Crystal, Case, Theory, Remark, Si-Cl distance in the transition state (breaking bond) [Å], Magnitude of the transition state's imaginary frequency (rigid slab) [cm-1], Net Bader charge on the adsorbate in the transition state [e], Zero-point correction to the forward barrier [eV]
SiCl₄* → SiCl₃* + Cl* on the Ni-terminated (100) surface of δ-Ni₂Si (b < a < c setting) with 5.7 CO/nm² preadsorbed, simulation cell of 1.05 nm² in the surface plane, rev-vdW-DF2, "the layer rearranges into a higher form than its reference, and a lower one may exist", 2.12, 120, -0.05, -0.01
"Cl transfer from adsorbed Si₂Cl₆ to the surface, leaving adsorbed SiCl₂SiCl₃, on Si-terminated C54-TiSi₂(111) already bearing 1.7 C₆H₆ per square nanometer", simulation cell of 1.82 nm² in the surface plane, rev-vdW-DF2, -, 2.18, 65, -0.39, -0.02